Calculated properties

## amorphous Si4O5N2, one triplet O2 molecule, at one cell's bottleneck, in a ring of 8 Si, 3 N and 5 O atoms, centred 1.96 Å from the nearest atom of the undisturbed glass, closest contact O to O 2.42 Å, at the transition state
r2SCAN+rVV10 results
remark: a learned potential made the glass; the search can miss sites where the gas takes an electron or reacts
overall charge on the molecule by Bader partitioning: -0.06 e
spin population on the molecule normalised to that of the free molecule: 0.98
guest molecule bond length: 1.224 angstrom
largest single-atom displacement of the glass network: 0.55 angstrom
energy cost of deforming the glass: 0.38 eV

## hydrogen-free a-SiOC containing 9 at.% carbon (Si42C10O64 cell), one N2 molecule, transition-state structure in the ring of 9 Si and 9 O forming one cell's limiting constriction, whose centre lies 2.44 Å from the nearest atom of the undistorted network, shortest contact 2.56 Å from guest N to host O
r2SCAN+rVV10 results
remark: the glass is a bond-switching model; for the intact gas, which may also react with the glass
overall charge on the molecule by Bader partitioning: -0.01 e
guest molecule bond length: 1.111 angstrom
largest single-atom displacement of the glass network: 0.21 angstrom
energy cost of deforming the glass: 0.13 eV

## amorphous carbon-doped silicon oxide (SiCOH) with a methyl/Si molar ratio of one third (represented by Si30C10O55H30), one NH3 molecule, static structure, most stable location in one simulation box, center-to-nearest-atom distance in undisturbed glass: 2.22 Å, shortest contact: N···Si 2.01 Å
r2SCAN+rVV10 results
remark: the glass is a bond-switching model
overall charge on the molecule by Bader partitioning: 0.05 e
maximum intramolecular bond distance: 1.023 angstrom
largest single-atom displacement of the glass network: 0.46 angstrom
energy cost of deforming the glass: 1.22 eV

## a-SiO_x with x = 1.75 (simulation cell: Si40O70), one H2 molecule, static structure, most stable location in one simulation box, center-to-nearest-atom distance in undisturbed glass: 3.08 Å, shortest contact: H···O 2.72 Å
r2SCAN+rVV10 results
remark: the glass is a bond-switching model
overall charge on the molecule by Bader partitioning: 0.00 e
guest molecule bond length: 0.747 angstrom
largest single-atom displacement of the glass network: 0.02 angstrom
energy cost of deforming the glass: 0.00 eV

## porous OSG (SiCOH) with CH3/Si = 2/3 (Si27C18O45H54 cell), one triplet O2 molecule, transition state with closest guest–host pair O···H at 2.69 Å, in one cell's bottleneck centred 2.66 Å from the nearest atom of the glass without the guest
r2SCAN+rVV10 results
remark: the glass is a bond-switching model; the search can miss sites where the gas takes an electron or reacts; the top is approximate, as no saddle converged
overall charge on the molecule by Bader partitioning: -0.01 e
spin population on the molecule normalised to that of the free molecule: 1
guest molecule bond length: 1.224 angstrom
largest single-atom displacement of the glass network: 0.19 angstrom
energy cost of deforming the glass: 0.00 eV

## amorphous Si40O40N18C10H14 cell representing SiOCN with 11 at.% H, one NO molecule, at one cell's bottleneck, in a ring of 9 Si, 2 C, 4 N and 3 O atoms, centred 1.96 Å from the nearest atom of the undisturbed glass, closest contact N to H 2.33 Å, at the transition state
r2SCAN+rVV10 results
remark: the glass is a bond-switching model; the search can miss sites where the gas takes an electron or reacts
overall charge on the molecule by Bader partitioning: -0.07 e
spin population on the molecule normalised to that of the free molecule: 0.96
guest molecule bond length: 1.170 angstrom
largest single-atom displacement of the glass network: 1.41 angstrom
energy cost of deforming the glass: 0.43 eV

## low-density SiO2 glass, one CO2 molecule, static structure, most stable location in one simulation box, center-to-nearest-atom distance in undisturbed glass: 3 Å, shortest contact: C···O 3.01 Å
r2SCAN+rVV10 results
remark: the glass is a bond-switching model
overall charge on the molecule by Bader partitioning: -0.01 e
maximum intramolecular bond distance: 1.168 angstrom
largest single-atom displacement of the glass network: 0.05 angstrom
energy cost of deforming the glass: 0.01 eV

## hydrogenated amorphous silicon carbide (a-SiC:H, 42 at.% H, Si40C44H60 cell), one HCl molecule, guest stationary in the most stable position of one cell, its centre 2.44 Å from the nearest atom of the empty glass, nearest guest–host pair H–H at 1.39 Å
r2SCAN+rVV10 results
remark: the glass is a bond-switching model; for the intact gas, which may also react with the glass
overall charge on the molecule by Bader partitioning: -0.06 e
guest molecule bond length: 1.312 angstrom
largest single-atom displacement of the glass network: 0.12 angstrom
energy cost of deforming the glass: 0.04 eV

## hydrogenated amorphous silicon carbonitride (SiCN:H) with 39% H (modelled as Si36N22C28H54), one HF molecule, at one cell's lowest site, centred 2.23 Å from the nearest atom of the undisturbed glass, closest contact H to N 1.54 Å, at rest
r2SCAN+rVV10 results
remark: the glass is a bond-switching model; for the intact gas, which may also react with the glass
overall charge on the molecule by Bader partitioning: -0.10 e
guest molecule bond length: 1.009 angstrom
largest single-atom displacement of the glass network: 0.41 angstrom
energy cost of deforming the glass: 0.09 eV

## phosphosilicate glass with one P to eight Si (modelled as Si32P4O74), one H2 molecule, at one cell's lowest site, centred 2.97 Å from the nearest atom of the undisturbed glass, closest contact H to O 2.61 Å, at rest
r2SCAN+rVV10 results
remark: the glass is a bond-switching model
overall charge on the molecule by Bader partitioning: 0.00 e
guest molecule bond length: 0.746 angstrom
largest single-atom displacement of the glass network: 0.04 angstrom
energy cost of deforming the glass: 0.00 eV

## amorphous Si28B24N54C8H10 cell representing SiBCN with 8 at.% H, one H2 molecule, TS, bottleneck of a single cell, ring of 4 Si + 5 B + 9 N, center 1.78 Å from nearest unperturbed host atom, min. contact H–H 1.84 Å
r2SCAN+rVV10 results
remark: the glass is a bond-switching model; for the intact gas, which may also react with the glass
overall charge on the molecule by Bader partitioning: 0.00 e
guest molecule bond length: 0.745 angstrom
largest single-atom displacement of the glass network: 0.14 angstrom
energy cost of deforming the glass: 0.02 eV

## hydrogenated a-C containing 36 atom % H (C96H54 supercell), one HF molecule, transition structure at the limiting constriction of one cell, ring size 17 (all C), centered 1.6 Å from the closest atom of the pristine network, guest–host d_min = 1.91 Å for F···H
r2SCAN+rVV10 results
remark: the glass is a bond-switching model
overall charge on the molecule by Bader partitioning: -0.07 e
guest molecule bond length: 0.954 angstrom
largest single-atom displacement of the glass network: 0.55 angstrom
energy cost of deforming the glass: 0.39 eV

## hydrogenated amorphous silicon, with 10% H (modelled as H12Si108), one triplet O2 molecule, at one cell's lowest site, centred 2.39 Å from the nearest atom of the undisturbed glass, closest contact O to H 2.43 Å, at rest
r2SCAN+rVV10 results
remark: a learned potential made the glass; the search can miss sites where the gas takes an electron or reacts; for the intact gas, which may also react with the glass
overall charge on the molecule by Bader partitioning: -0.17 e
spin population on the molecule normalised to that of the free molecule: 0.93
guest molecule bond length: 1.240 angstrom
largest single-atom displacement of the glass network: 0.12 angstrom
energy cost of deforming the glass: 0.03 eV

## amorphous Si2N2O, one H2O molecule, at one cell's bottleneck, centred 1.94 Å from the nearest atom of the undisturbed glass, closest contact H to O 1.62 Å, at the transition state
r2SCAN+rVV10 results
remark: a learned potential made the glass; for the intact gas, which may also react with the glass; the gas reacts beyond the saddle
overall charge on the molecule by Bader partitioning: -0.11 e
maximum intramolecular bond distance: 0.992 angstrom
largest single-atom displacement of the glass network: 0.43 angstrom
energy cost of deforming the glass: 1.63 eV

## a-HfSiO4, one H2O molecule, static structure, most stable location in one simulation box, center-to-nearest-atom distance in undisturbed glass: 2.44 Å, shortest contact: H···O 1.57 Å
r2SCAN+rVV10 results
remark: a learned potential made the glass; bonds of the glass change; for the intact gas, which may also react with the glass
overall charge on the molecule by Bader partitioning: -0.03 e
maximum intramolecular bond distance: 1.034 angstrom
largest single-atom displacement of the glass network: 0.98 angstrom
energy cost of deforming the glass: 2.16 eV

## Si32C16O48H32 supercell representing OSG (SiCOH) with one CH2 bridge per three oxygen bridges, one N2 molecule, static structure, most stable location in one simulation box, center-to-nearest-atom distance in undisturbed glass: 2.7 Å, shortest contact: N···H 2.58 Å
r2SCAN+rVV10 results
remark: the glass is a bond-switching model
overall charge on the molecule by Bader partitioning: -0.02 e
guest molecule bond length: 1.112 angstrom
largest single-atom displacement of the glass network: 0.15 angstrom
energy cost of deforming the glass: 0.00 eV

## a-Al2O3, one H2 molecule, guest at the transition state, in the ring of 4 Al and 4 O forming one cell's bottleneck, centered 1.73 Å from the nearest atom of the guest-free glass, with a closest H–Al contact of 1.83 Å
r2SCAN+rVV10 results
remark: a learned potential made the glass
overall charge on the molecule by Bader partitioning: -0.10 e
guest molecule bond length: 0.753 angstrom
largest single-atom displacement of the glass network: 0.26 angstrom
energy cost of deforming the glass: 0.45 eV

## methyl-terminated OSG (SiCOH) with Me/Si = 1.0 (Si22C22O33H66 cell), one NH3 molecule, saddle point at one cell's diffusion bottleneck, centred 1.61 Å from the closest atom of the pristine glass, with a shortest contact of 1.97 Å (H–H)
r2SCAN+rVV10 results
remark: the glass is a bond-switching model; one of the path's saddles is unconfirmed, so the barrier may be too low; a lower path may be missing; the top is approximate, as no saddle converged
overall charge on the molecule by Bader partitioning: -0.01 e
maximum intramolecular bond distance: 1.020 angstrom
largest single-atom displacement of the glass network: 0.89 angstrom
energy cost of deforming the glass: 0.22 eV

## hydrogenated amorphous silicon nitride (a-SiN:H, 20 at.% H, Si44N62H26 supercell), one triplet O2 molecule, static structure, most stable location in one simulation box, center-to-nearest-atom distance in undisturbed glass: 3.02 Å, shortest contact: O···H 2.55 Å
r2SCAN+rVV10 results
remark: the glass is a bond-switching model; the search can miss sites where the gas takes an electron or reacts
overall charge on the molecule by Bader partitioning: -0.03 e
spin population on the molecule normalised to that of the free molecule: 0.99
guest molecule bond length: 1.224 angstrom
largest single-atom displacement of the glass network: 0.02 angstrom
energy cost of deforming the glass: 0.00 eV

## amorphous SiOₓ with x = 1.5 (modelled as Si44O66), one H2O molecule, at one cell's bottleneck, in a ring of 6 Si and 6 O atoms, centred 2.13 Å from the nearest atom of the undisturbed glass, closest contact H to O 1.79 Å, at the transition state
r2SCAN+rVV10 results
remark: the glass is a bond-switching model
overall charge on the molecule by Bader partitioning: 0.00 e
maximum intramolecular bond distance: 0.971 angstrom
largest single-atom displacement of the glass network: 0.34 angstrom
energy cost of deforming the glass: 0.56 eV

## hydrogenated amorphous silicon carbonitride (a-SiCN:H, 21 at.% H, Si46N32C26H28 cell), one NO molecule, transition state with closest guest–host pair O···H at 1.93 Å, in one cell's bottleneck centred 1.83 Å from the nearest atom of the glass without the guest
r2SCAN+rVV10 results
remark: the glass is a bond-switching model; the search can miss sites where the gas takes an electron or reacts; for the intact gas, which may also react with the glass; the gas reacts beyond the saddle
overall charge on the molecule by Bader partitioning: -0.26 e
spin population on the molecule normalised to that of the free molecule: 0.95
guest molecule bond length: 1.184 angstrom
largest single-atom displacement of the glass network: 0.39 angstrom
energy cost of deforming the glass: 0.47 eV

## a-Si3N4, one N2 molecule, guest stationary in the most stable position of one cell, its centre 2.16 Å from the nearest atom of the empty glass, nearest guest–host pair N–N at 2.33 Å
r2SCAN+rVV10 results
remark: a learned potential made the glass; for the intact gas, which may also react with the glass
overall charge on the molecule by Bader partitioning: -0.20 e
guest molecule bond length: 1.118 angstrom
largest single-atom displacement of the glass network: 0.31 angstrom
energy cost of deforming the glass: 0.50 eV

## borophosphosilicate glass with a 3:2:14 molar ratio of boron to phosphorus to silicon (model composition Si28B6P4O75), one N2 molecule, static structure, most stable location in one simulation box, center-to-nearest-atom distance in undisturbed glass: 3.06 Å, shortest contact: N···O 3.03 Å
r2SCAN+rVV10 results
remark: the glass is a bond-switching model
overall charge on the molecule by Bader partitioning: -0.01 e
guest molecule bond length: 1.112 angstrom
largest single-atom displacement of the glass network: 0.09 angstrom
energy cost of deforming the glass: 0.01 eV

## a-BN (sp²), one HF molecule, static structure, most stable location in one simulation box, center-to-nearest-atom distance in undisturbed glass: 2.72 Å, shortest contact: H···N 1.74 Å
r2SCAN+rVV10 results
remark: the glass is a bond-switching model; for the intact gas, which may also react with the glass
overall charge on the molecule by Bader partitioning: -0.08 e
guest molecule bond length: 0.974 angstrom
largest single-atom displacement of the glass network: 0.08 angstrom
energy cost of deforming the glass: 0.07 eV